Simulation summary

DFT-PBEsol predicts that Hg4ZnSe5 (space group R3m, #160) (uniaxial strain ε = -2% along [0001]) has an average lateral strain of 0.661 %.

DFT-r2SCAN predicts that NaYbS2 (space group R-3m) (+1% uniaxial strain along [0001]) has an average lateral strain of -0.174 %.

DFT-PBE gives Ruddlesden-Popper Ba2ZrO4 (space group I4/mmm) (+1.5% uniaxial strain along [110]) an average lateral strain of -0.401 %.

DFT-PBE predicts that ZrMoN2 (space group P-3m1) (+1% uniaxial strain along [1-100]) has an average lateral strain of -0.233 %.